compound & symmetry & case & functional & remark & result \\
\hline
tetragonal Hf0.5Zr0.5O2:Te (P42/nmc, Te at 12.5% of cations) & - & fully relaxed, single Hf14Zr14Te4O64 SQS & r²SCAN+rVV10 & the tetragonal cell is distorted, and is tetragonal only on average & density ρ 8.012 g/cm³ \\
4H-silicon carbide & P63mc, hexagonal & point defect Rh_Si, Si_h site, net magnetic moment 0 μB when the charge is +1 and 1 μB when it is 0 & HSE06 & such values missed their lab check & emission linewidth at 0 K for electron capture by the +1 charge state 0.37 eV; emission linewidth at 0 K for hole capture by the 0 charge state 0.36 eV \\
the gas-phase reaction Zr(NMe2)3(OH) → Zr(NMe2)2(OH) + NMe2 & - & - & a collision-limit estimate on ωB97M-V//PBE0-D3(BJ) & not checked against measurements & maximum possible log10 k∞ at 200 °C, k∞ in s⁻¹ -21.5; maximum possible log10 k∞ at 300 °C, k∞ in s⁻¹ -14.4; maximum possible log10 k∞ at 400 °C, k∞ in s⁻¹ -9.5 \\
F at a subsurface interstitial site of Si-terminated C54-TiSi2(111) & - & axes a < b < c, the most weakly bound atom of an adsorbed layer of 4.4 F atoms/nm² (3 per cell), with the others left on the surface, most stable site 2.15 to 4.3 Å deep & rev-vdW-DF2 & the clean surface is partly reconstructed & Δr_max of the host atoms (due to all F in the cell) 0.54 Å; E_strain of the host lattice (whole cell, due to all F atoms) 1.98 eV \\
cubic indium phosphide & F-43m, cubic & point defect Au_In, M_tot = 1 μ_B at q = -1, M_tot = 0 μ_B at q = -2 & HSE06 + one-dimensional multiphonon theory & from an extrapolated curve; other routes probably dominate; such values missed their lab check badly, and real capture can be far faster & σp (direct multiphonon, 300 K, q = -2) 4.1e-23 cm²; σp (direct multiphonon, 450 K, q = -2) 4.2e-21 cm²; direct multiphonon rate coefficient for hole capture at T = 300 K into the defect with initial charge q = -2 5.8e-16 cm³/s; thermal activation energy of σp near 300 K, hole capture by the defect in charge state -2 0.29 eV \\
hydroxylated monoclinic ZrO2(-111), with 4.5 bridging OH per nm² & - & reaction O-H* + O-Hf(NMe2)3* → (O)2Hf(NMe2)2* + HNMe2 (later ligand exchange; following O-H* + Hf(NMe2)4 → O-Hf(NMe2)3* + HNMe2; the grafted Hf is bonded to two O of the surface), 1.33 nm² cell & transition-state theory on ωB97M-V//r²SCAN+rVV10 & r2SCAN+rVV10 missed its lab check on barriers; may be largely strain & decadic logarithm of the kinetic constant for passing over the barrier, k in s⁻¹, at 100 °C -4.5; decadic logarithm of the kinetic constant for passing over the barrier, k in s⁻¹, at 200 °C -0.8; decadic logarithm of the kinetic constant for passing over the barrier, k in s⁻¹, at 300 °C 1.6; decadic logarithm of the kinetic constant for passing over the barrier, k in s⁻¹, at 400 °C 3.3 \\
silicon interstitial in amorphous TiN & - & seeded in the largest open-volume sites and relaxed, site-averaged & r2SCAN & a learned potential made the glass & atoms-in-molecules (AIM) charge on Si at the saddle of the easiest diffusion jump 0.44 e; Bader volume of Si at the saddle point of the lowest-barrier hop 13.7 Å3; Si magnetic moment at the saddle point of the easiest hop 0.0 Bohr magnetons; dNN(Si) at the saddle point of the lowest-barrier hop 1.80 Å \\
amorphous InGaZnO4 bearing 6.9 OH per nm², with adsorbed HCl & - & non-dissociative adsorption, θ = 0.86 nm⁻² & r²SCAN+rVV10 & one small patch, and a learned potential made the glass; the surface is metastable, as it has a lower form; at best metastable, as a reacted form is lower in r2SCAN+rVV10 & q_ads (Bader, net) 0.00 e; adsorption-induced vacuum level shift -0.29 eV \\
clean rutile SnO2(110) surface & - & reaction Sn* + TiCl4(g) → [1 Ti in Sn's place]* + SnCl4(g) at a top Sn atom (originally bonded to 5 O), A = 1.29 nm² per surface cell & rev-vdW-DF2//r²SCAN+rVV10 & not checked against measurements; sensitive to the slab's thickness & reaction energy of the conversion -0.74 eV \\
the reaction SiCl2CH3* → CH3* + SiCl2* on Si-terminated NbSi2(10-12) & - & - & rev-vdW-DF2 & not checked against measurements & reaction energy with each species adsorbed separately -0.06 eV \\
the gas-phase dissociative electron attachment e⁻ + SiHMe2Cl → SiHMe2 + Cl⁻ & - & - & PBE0-D3(BJ)//ωB97X-D3(BJ) & not checked against measurements & Eth (thermochemical, 0 K) 1.32 eV \\
gas-phase ion-pair formation e⁻ + CuCp(PF3) → Cu(PF3)⁺ + Cp⁻ + e⁻ & - & - & r²SCAN-D4//ωB97X-D3(BJ) & not checked against measurements & Eth (thermochemical, 0 K) 8.97 eV \\
the aqueous equilibrium [Sc(HO2)(H2O)5]²⁺ + HO2⁻ ⇌ [Sc(HO2)2(H2O)4]⁺ + H2O & - & ligand, in any protonation state: peroxide & ωB97M-V/SMD//B3LYP-D4 with 12 explicit outer waters & this method missed its lab check; the method's mean absolute error on like measurements is 1.8 log units & common logarithm of the equilibrium binding constant at 25 °C 7.2; standard Gibbs free energy of reaction at 25 °C -41.1 kJ/mol \\
O-vacancy defect near the interface of an amorphous Al2O3 film on amorphous InGaZn4O7 & - & 1.4 Å into the amorphous InGaZn4O7 from interface 2, total charge +2, reaction: H in the O vacancy + H on a nearby anion → the vacancy + H2 & HISS & one path at one site in one model; not checked against measurements & forward activation energy 1.06 eV; energy of the transition state relative to the final state 0.47 eV; energy change of the reaction (products minus reactants) 0.59 eV \\
nickel disilicide & - & open [11-2] step on the (111) surface, fluorite structure, unreconstructed, Si-Ni-Si trilayer-terminated terraces, single-layer step, vicinal (132) surface, terrace width 7.6 Å, most stable edge termination in PBEsol at mid-range chemical potentials, lowest-coordinated atom 5-fold Si, stoichiometric & PBEsol & - & reduction in step energy per period due to relaxation 347 meV; number of extra broken bonds per step period relative to the terraces (2.80 Å cutoff) 4; translational period parallel to the ledge 6.60 Å; height of the surface step 3.11 Å \\
3-atom Cu cluster on bare hexagonal La2O3(0001) & - & most stable structure that is 3D or stands on the surface & r²SCAN+rVV10 & - & shortest intracluster Cu–Cu distance 2.24 Å; nearest-neighbor distance to a surface O atom 1.90 Å; sum of the Bader charges of the cluster atoms -0.05 e; Σm_Hirshfeld over the cluster atoms (spin only) 0.7 Bohr magnetons; cluster adhesion energy referenced to the unrelaxed gas-phase cluster in its supported shape (positive means bound) 2.86 eV \\
gas-phase reaction TiEtCl3 → TiHCl3 + C2H4 & - & - & ωB97M(2)//PBE0-D3(BJ) & not checked against measurements & ΔH_rxn at 298 K 151.6 kJ/mol \\
Al(C2H5)3/NiAl(110) (Al/Ni termination, Cp precoverage 3.0 nm⁻²) & - & lateral cell area: 1.64 nm² & RPBE//rev-vdW-DF2 & the same calculation in rev-vdW-DF2 missed its lab check on clean surfaces & adsorption energy ΔE_ads (exothermic negative) 0.24 eV \\
ruthenium & Fm-3m, cubic & Ru-site Os at the (111) ISF & RPBE on rescaled r²SCAN geometries (VASP) & not checked against measurements & ΔE_seg (site adjacent to the fault plane, nearest position, negative = segregation favored) -0.007 eV \\
AlN(0001), with NH2 on three in four of the top Al atoms and NH3 on the rest & - & reaction N-H* + Ru(EtCp)(NC4H4) → N-Ru(EtCp)* + pyrrole (Ru(EtCp)(NC4H4) = (ethylcyclopentadienyl)(pyrrolyl)ruthenium), 1.00 nm² cell, gas at 10 Pa & transition-state theory on optB88-vdW//r²SCAN+rVV10 & not checked against measurements; other bonds change too; the polar slab has an unscreened field & Ea,des of the gaseous product at 250 °C (Arrhenius) 0.58 eV; log10 of the desorption rate constant of the gaseous product in s⁻¹ at 250 °C 10.2 \\
Si(100)-(2×1), with one H on each dimer atom & - & reaction Mo(MeCp)(CO)2(NO) → MoC8H7NO3* (in which the surface's Si-Si bond parts; Mo(MeCp)(CO)2(NO) = dicarbonyl(methylcyclopentadienyl)(nitrosyl)molybdenum), 1.18 nm² cell, gas at 10 Pa & transition-state theory on HSE06-D3(BJ)//r²SCAN+rVV10 & r2SCAN+rVV10 missed its lab check on sticking probabilities; a higher saddle may lie on the way; other bonds change too; with estimated vibrations & log10 of net reaction events per site per second at 150 °C, disregarding competing reactions -25.8; log10 of net reaction events per site per second at 250 °C, disregarding competing reactions -21.1; log10 of net reaction events per site per second at 350 °C, disregarding competing reactions -17.9; log10 of net reaction events per site per second at 450 °C, disregarding competing reactions -15.5 \\
aqueous conversion of [Ag(C5H7O2)(H2O)2] (T-shaped, singlet, ligand bound by 1 C) to [Ag(C5H7O2)(H2O)] (linear, singlet, ligand bound by 1 C) & - & balanced by liquid water; ligand, in any protonation state: acetylacetonate & ωB97M-V/SMD//B3LYP-D4 with 12 explicit outer waters and a learned potential's vibrations & not checked against measurements; unsure by about 10 kJ/mol & change in standard Gibbs free energy at 25 °C 9.0 kJ/mol \\
an isolated pair of neutral Fe atoms & - & lowest electronic state found, spin-unrestricted & scalar-relativistic r²SCAN & - & mean-square total spin ⟨S²⟩ at a distance of 2 Å 20.2 \\
first TS on the Si–N cleavage pathway for F⁻ attack on the SiCN model cluster Si(CH3)2(NH2)-NHSiH3 in aqueous solution & - & 3 further explicit waters, etchant at 1 mol/L, associative path; at this point: Si-F forms & ωB97M-V/SMD//B3LYP-D4 & - & Wiberg bond index of the Si–N bond to the leaving group 0.63; net atomic charge of the silicon centre from intrinsic atomic orbitals 1.58 e; IAO-derived partial atomic charge on the N being displaced -1.16 e; Wiberg bond order (WBO) of the forming silicon–fluorine bond 0.20 \\